Computed values

Crystal  Symmetry  Case  Method  Remark  Surface energy [J/m2]
MgAl$_3$GeN$_5$  P2$_1$, No. 4  (001) face  DFT (PBEsol)  -  1.91
Ga$_3$OCl$_5$  P-1, No. 2  (010) face  r2SCAN+rVV10  -  0.15
Zn$_9$Ga$_4$Te$_{11}$  Pm, No. 6  (100) face  DFT (r2SCAN)  -  0.34
Au$_2$Bi$_3$  P6$_3$/mmc, No. 194  (11-21) face  r2SCAN+rVV10  -  0.64
Be$_3$Ti$_4$N$_6$  R3m, No. 160  (10-17) face  DFT (r2SCAN)  -  1.82
AgO  Pm-3n, No. 223  (310) face  DFT (r2SCAN)  perhaps lowered by a distortion  0.75
Cu$_2$InAlSeS$_3$  P1, No. 1  (100) face  DFT (r2SCAN)  -  0.50
FeCo$_2$Ni  P4/mmm, No. 123  (101) face  DFT (r2SCAN)  -  2.66
L21 Co$_2$MnAl  -  (210) face  DFT (r2SCAN)  -  2.41
CsAsTe  P-42$_1$c, No. 114  (201) face  r2SCAN+rVV10  -  0.26
LaY3Rh3PtSbTe3  R3m  (11-20) surface  r2SCAN+rVV10  -  1.34
MgFe$_2$PtO$_6$  R3, No. 146  (01-12) face  r2SCAN+U  -  1.49
Mg6Pt3Sn  P4/mmm  (001) surface  DFT (r2SCAN)  -  0.58
TaMo3  P4/nmm  (110) surface  DFT (r2SCAN)  -  3.07
ZnGaSnAs$_3$  C222$_1$, No. 20  (301) face  DFT (r2SCAN)  -  0.72
In$_4$GaN$_5$  P2$_1$, No. 4  (10-1) face  r2SCAN+rVV10  -  1.76